{"formula": "PbSb2Te4", "sg": "R-3m", "xc": "vdW-DF3-opt2", "density [g/cm³]": 6.90, "energy above competing phases [meV/atom]": 7}
{"formula": "cubic HfOS", "sg": "#198", "xc": "r²SCAN", "density [g/cm³]": 8.21, "energy above competing phases [meV/atom]": -4, "cohesive energy [eV/atom]": 6.86}
{"formula": "rhombohedral Cu2Mn3S8Ti", "sg": "#166", "xc": "r²SCAN", "density [g/cm³]": 4.03, "energy above competing phases [meV/atom]": 5, "cohesive energy [eV/atom]": 4.20, "states at Fermi level [per eV per atom]": 0.39}
{"formula": "tetragonal LuOs2Si2", "sg": "#139", "xc": "r²SCAN", "density [g/cm³]": 12.48, "energy above competing phases [meV/atom]": -93, "cohesive energy [eV/atom]": 6.72, "states at Fermi level [per eV per atom]": 0.53}
{"formula": "PbHg2O4", "sg": "Pbam", "xc": "r²SCAN", "density [g/cm³]": 10.96, "energy above competing phases [meV/atom]": 51, "cohesive energy [eV/atom]": 2.75}
{"formula": "orthorhombic Bi3CaO7", "sg": "#62", "xc": "r2SCAN+rVV10", "density [g/cm³]": 7.77, "energy above competing phases [meV/atom]": 116, "cohesive energy [eV/atom]": 4.19, "states at Fermi level [per eV per atom]": 0.25}
{"formula": "FeB-type HfSi", "xc": "r²SCAN", "density [g/cm³]": 10.13, "energy above competing phases [meV/atom]": -84, "cohesive energy [eV/atom]": 6.37, "states at Fermi level [per eV per atom]": 0.19, "observed": "density 10.27 g/cm³ (FeB type)"}
{"formula": "NaSr7Ru2O12", "sg": "R32", "xc": "r²SCAN", "density [g/cm³]": 5.39, "energy above competing phases [meV/atom]": 8, "cohesive energy [eV/atom]": 5.24, "states at Fermi level [per eV per atom]": 0.20}
{"formula": "tetragonal Nb3P", "sg": "#86", "xc": "r²SCAN", "density [g/cm³]": 7.82, "energy above competing phases [meV/atom]": -30, "cohesive energy [eV/atom]": 6.40, "states at Fermi level [per eV per atom]": 0.63, "observed": "density 7.875 g/cm³ (X-ray)"}
{"formula": "perovskite LuMnO3", "xc": "r2SCAN+U", "density [g/cm³]": 8.38}
{"formula": "BaO3", "sg": "Aea2", "xc": "r²SCAN", "density [g/cm³]": 4.58, "energy above competing phases [meV/atom]": 103, "cohesive energy [eV/atom]": 4.08}
{"formula": "hexagonal AlSiSr", "sg": "#187", "xc": "r²SCAN", "density [g/cm³]": 3.17, "energy above competing phases [meV/atom]": -36, "cohesive energy [eV/atom]": 3.82, "states at Fermi level [per eV per atom]": 0.39}
{"formula": "rhombohedral Na5Sn2", "sg": "#166", "xc": "r²SCAN", "density [g/cm³]": 3.11, "energy above competing phases [meV/atom]": -1, "cohesive energy [eV/atom]": 1.94, "states at Fermi level [per eV per atom]": 0.25}
{"formula": "triclinic Ge5K2Mg3O14", "sg": "#2", "case": "NM calculation", "xc": "r2SCAN+U", "density [g/cm³]": 3.95}
{"formula": "tetragonal GeV5", "sg": "#131", "xc": "r²SCAN", "density [g/cm³]": 6.81, "energy above competing phases [meV/atom]": -10, "cohesive energy [eV/atom]": 4.81, "states at Fermi level [per eV per atom]": 1.10}
{"formula": "tetragonal B4Os4Th", "sg": "#86", "xc": "r²SCAN", "density [g/cm³]": 14.91, "energy above competing phases [meV/atom]": -47, "cohesive energy [eV/atom]": 7.50, "states at Fermi level [per eV per atom]": 0.05}
{"formula": "cubic BC4CuN4", "sg": "#215", "xc": "r2SCAN+rVV10", "density [g/cm³]": 1.91, "energy above competing phases [meV/atom]": 516, "cohesive energy [eV/atom]": 5.82, "observed": "density 1.849 g/cm³ (from X-ray cell)"}
{"formula": "orthorhombic Cs2Te", "sg": "#62", "xc": "optB86b-vdW", "density [g/cm³]": 4.47, "energy above competing phases [meV/atom]": -145, "observed": "density 4.3 g/cm³ (pycnometric)"}
{"formula": "rhombohedral SiTe", "sg": "#160", "xc": "r2SCAN+rVV10", "density [g/cm³]": 5.20, "energy above competing phases [meV/atom]": 317, "cohesive energy [eV/atom]": 3.41}
{"formula": "Sr3Ag2O6", "sg": "I4/mmm", "xc": "HSE06", "density [g/cm³]": 5.75, "energy above competing phases [meV/atom]": 208}
{"formula": "beta-OPb", "xc": "r2SCAN+rVV10", "density [g/cm³]": 9.64, "energy above competing phases [meV/atom]": -193, "cohesive energy [eV/atom]": 4.24, "observed": "density 9.642 g/cm³ (orthorhombic), cohesive energy 3.4134 eV per atom (yellow, 0 K)"}
{"formula": "Bi5Se8", "sg": "F-43m", "xc": "r2SCAN+rVV10", "density [g/cm³]": 6.48, "energy above competing phases [meV/atom]": 113, "cohesive energy [eV/atom]": 2.93, "states at Fermi level [per eV per atom]": 0.38}
{"formula": "orthorhombic HfO5Y2", "sg": "#63", "xc": "r²SCAN", "density [g/cm³]": 5.84, "energy above competing phases [meV/atom]": 50, "cohesive energy [eV/atom]": 7.43}
{"formula": "tetragonal As3SiTi2", "sg": "#115", "xc": "r²SCAN", "density [g/cm³]": 5.98, "energy above competing phases [meV/atom]": 77, "cohesive energy [eV/atom]": 4.45, "states at Fermi level [per eV per atom]": 0.29}
{"formula": "tetragonal GeO4V", "sg": "#141", "xc": "r²SCAN", "density [g/cm³]": 5.05, "energy above competing phases [meV/atom]": 303, "cohesive energy [eV/atom]": 5.24}
{"formula": "monoclinic C2Hf2Zr", "sg": "#12", "xc": "r²SCAN", "density [g/cm³]": 10.33, "energy above competing phases [meV/atom]": -1, "cohesive energy [eV/atom]": 7.68, "states at Fermi level [per eV per atom]": 0.35}
{"formula": "skutterudite Ir2Se3Sn3", "xc": "r²SCAN", "density [g/cm³]": 8.85, "energy above competing phases [meV/atom]": -71, "cohesive energy [eV/atom]": 4.48, "observed": "density 9.054 g/cm³ (rhombohedral, calculated from X-ray cell)"}
{"formula": "monoclinic LuMoO4", "sg": "#13", "case": "NM calculation", "xc": "r2SCANh", "density [g/cm³]": 8.00}
{"formula": "rhombohedral BSeW", "sg": "#166", "xc": "r2SCAN+rVV10", "density [g/cm³]": 10.56, "energy above competing phases [meV/atom]": 168, "cohesive energy [eV/atom]": 6.12, "states at Fermi level [per eV per atom]": 0.29}
{"formula": "tetragonal CdLi3Tl2", "sg": "#123", "xc": "r²SCAN", "density [g/cm³]": 7.65, "energy above competing phases [meV/atom]": 11, "cohesive energy [eV/atom]": 1.91, "states at Fermi level [per eV per atom]": 0.30}
{"formula": "orthorhombic GaSSc3", "sg": "#62", "xc": "r²SCAN", "density [g/cm³]": 3.96, "energy above competing phases [meV/atom]": 25, "cohesive energy [eV/atom]": 4.72, "states at Fermi level [per eV per atom]": 0.53}
{"formula": "chalcopyrite AgAlS2", "xc": "r²SCAN", "density [g/cm³]": 3.89, "energy above competing phases [meV/atom]": -79, "cohesive energy [eV/atom]": 4.01, "observed": "density 3.94 g/cm³ (chalcopyrite)"}